DFT results

| Crystal | Symmetry | Theory | Remark | Enthalpy of mixing ΔH_mix from the Pmm2 end members BC2N and BC2P [meV per atom] |
|---|---|---|---|---|
| B3C6P2N | P1 | WC | doubtful: it includes the strain energy of another functional's geometry | 104.0 |